DFT results

Task: estimate the HSE06 ΔSCF on r²SCAN geometries result for a N–Ge defect pair (N_O–Ge_La) in hexagonal lanthanum oxide (charge +2, on the O site with 4 La at 2.37 to 2.45 Å, atom: O with 1 N at 1.52 Å and 5 La at 2.65 to 2.90 Å, 1.5 Å from the defect) (remark: such values missed their lab check).
Answer: core-level O 1s binding-energy shift (relative to the same site in the perfect crystal) 2.53 eV and core-level O 1s binding-energy shift (relative to the mean over O's sites in the perfect crystal) 2.26 eV